PZT 50/50 (P4mm) by DFT-PBEsol → V/N 13.5 Å3/atom
InGaSSe (R3m), -0.8% biaxial strain in the (0001) plane by MACE-MPA-0+D3(BJ) (machine-learned potential) → V/N 25.8 Å3/atom
KMgAs (P4/nmm) by WC → V/N 26.4 Å3/atom
WMoO6 (Cmm2), initial structure: Cmm2, variant 2 by DFT-r2SCAN → V/N 14.1 Å3/atom
SnPbSi2O8 (Pmmm) by SevenNet-l3i5 (machine-learned potential) → V/N 10.9 Å3/atom
Ag2Na2PF (P4mm), at 10 GPa by CHGNet 0.3.0 (machine-learned potential) → V/N 15.3 Å3/atom
Mg2TlAlCl8 (Cmmm), at 2 GPa by PET-OMat-S (machine-learned potential) → V/N 24.1 Å3/atom
Fe2CoCu (P2/m) by PET-OMat-S (machine-learned potential) → V/N 11.5 Å3/atom